Calculated properties

DFT (PBEsol) predicts that CdSiN2 (R-3m) (on the lattice of CdCN2) (remark: without LO-TO splitting) has a top optical phonon of 1363 cm-1.
DFT (PBEsol) gives Ti4Cr (I4/m) a density of states within about 0.2 eV of the Fermi level of 1.411 states/eV per atom.